HSE06 on r2SCAN+rVV10 geometries run on substitutional tantalum at the Hf site in the 180° polarization domain wall lying on (100) in Pca2_1 HfO2, with the tetragonal pattern reversed and the polar layers in register, charge +1, defect at (0, 0, 0) of the non-polar parent's cell, one defect per 51 Å² of wall, wall moving with oxygen crossing the cation plane (remark: not checked against measurements) finished: barrier for the same area of wall without the defect = 0.097 eV
r2SCAN on r2SCAN+rVV10 geometries run on substitutional lutetium at the Hf site in the 180° polarization domain wall lying on (010) in Pca2_1 Hf0.5Zr0.5O2, with the tetragonal pattern reversed and the polar layers in register, which is locally Pbca, cations ordered in planes that alternate along c, charge -1, defect at (0, 0, 0) of the non-polar parent's cell, one defect per 53 Å² of wall, wall moving with oxygen crossing the cation plane (remark: not checked against measurements) finished: barrier for the same area of wall without the defect = 0.774 eV
PBEsol on r2SCAN+rVV10 geometries run on Zr in place of Zn at the 180° domain wall on (21-30) in wurtzite ZnO, an IDB* with a kink every 2½ cells, whose step moves those kinks, charge +2, one defect per 89 Å² of wall (remark: not checked against measurements) finished: barrier for the same area of wall without the defect = 0.482 eV
PBEsol on r2SCAN+rVV10 geometries run on vacant O site at the 180° domain wall lying in the (100) plane of the polar o-phase (Pca2₁) of HfO2, with the tetragonal pattern kept and the polar layers in register, charge +1, defect at (0.25, 0.75, 0.25) of the non-polar parent's cell, 3-fold O site, one defect per 51 Å² of wall, wall moving with oxygen staying in its cation tetrahedron (remark: not checked against measurements; depends on the cell's width) finished: barrier for the same area of wall without the defect = 0.320 eV